Computed values

r2SCAN+rVV10 run on H-terminated Si(110) (apart from the reaction site), band of the Si-H stretch of SiH bonded to three Si (2 modes per cell) at the reacting site after the step SiH2Cl2(g) → SiH2Cl* + Cl* (at two bonded surface atoms (bare Si and bare Si)), 1.3 nm² supercell (remark: the product may have lower forms) finished: intensity-weighted mean harmonic frequency = 2173 cm⁻¹, fundamental frequency in the Morse oscillator model = 2094 cm⁻¹, ω_harm (D in place of H) = 1562 cm⁻¹
DFT (PBEsol) run on silylated α-cristobalite SiO2(101) (OSiMe3 coverage 2.4 nm⁻², OH coverage 2.4 nm⁻²), band of the Si-O stretch of OH bonded to Si (mixed with the motion of the slab's own bonds; 4 modes per cell), 1.6 nm² supercell (remark: such values missed their lab check in r2SCAN+rVV10; one of several forms of this termination) finished: intensity-weighted mean harmonic frequency = 940 cm⁻¹
ωB97X-D3(BJ) run on gaseous Re(OH), name: hydroxorhenium finished: harmonic normal-mode frequency no. 1 of 3 counted from the lowest = 723 cm⁻¹, harmonic normal-mode frequency no. 2 of 3 counted from the lowest = 752 cm⁻¹, harmonic normal-mode frequency no. 3 of 3 counted from the lowest = 3823 cm⁻¹
r2SCAN+rVV10 run on surface-hydroxylated α-Al2O3(0001) with bridge-bonded OH at an areal density of 15.3 nm⁻², band of the antisymmetric deformation of CH3 bonded to O (mixed with the antisymmetric deformation of CH3 bonded to C; 2 modes per cell) at the reacting site after the step O-H* + Hf(MeCp)2Me(OMe) → O-Hf(MeCp)2(OMe)* + CH4, 1.4 nm² supercell (remark: such values missed their lab check in r2SCAN+rVV10; the product may have lower forms) finished: intensity-weighted mean harmonic frequency = 1480 cm⁻¹, ω_harm (D in place of H) = 1064 cm⁻¹
PBEsol at r2SCAN's lattice run on 4H-SiC, complex formed by interstitial F and interstitial F, 4H polytype, charge 0, C1 symmetry, local vibrational mode: the 2nd highest of 2, in a phonon gap (remark: its lab check passed, but had no case like this) finished: harmonic vibrational frequency = 625 cm⁻¹
RPBE at r2SCAN's lattice run on monoclinic HfO2 (space group P21/c), C on O's site next to Zr on Hf's site, charge +4, at a 3-fold site of O, C1 symmetry, local vibrational mode: the highest of 3, mainly a stretch of O-C (remark: its lab check passed, but had no case like this) finished: harmonic vibrational frequency = 1274 cm⁻¹
DFT (PBEsol) run on AlN(0001) with Al on-top site coverages θ(OH) = 0.75 and θ(H2O) = 0.25, band of the O-H stretch of hydrogen-bonded OH bonded to Al (one mode per cell), 1.0 nm² supercell (remark: the slab has an unscreened polarization field) finished: harmonic frequency = 3483 cm⁻¹
PBEsol at r2SCAN's lattice run on beta-Si3N4 (space group P6_3/m, No. 176), complex formed by interstitial O and a C-for-Si substitution, charge -2, C1 symmetry, local vibrational mode: the 2nd highest of 2 found about its light atoms (remark: further local modes may be missing; may lie within the host's longitudinal optical band) finished: harmonic vibrational frequency = 1132 cm⁻¹
ωB97X-D3(BJ) run on gaseous HOCO, name: hydroxyformyl radical finished: harmonic normal-mode frequency no. 1 of 6 counted from the lowest = 586 cm⁻¹, harmonic normal-mode frequency no. 2 of 6 counted from the lowest = 607 cm⁻¹, harmonic normal-mode frequency no. 3 of 6 counted from the lowest = 1098 cm⁻¹, harmonic normal-mode frequency no. 4 of 6 counted from the lowest = 1310 cm⁻¹, harmonic normal-mode frequency no. 5 of 6 counted from the lowest = 1898 cm⁻¹, harmonic normal-mode frequency no. 6 of 6 counted from the lowest = 3671 cm⁻¹
DFT (r2SCAN) run on diamond-cubic Ge (space group Fd-3m), S on Ge's site next to interstitial O, at the measured lattice, charge 0, C1 symmetry, local vibrational mode: the 4th highest of 4 finished: harmonic vibrational frequency = 311 cm⁻¹, ω_harm (³²S → ³⁴S at the defect S atom) = 308 cm⁻¹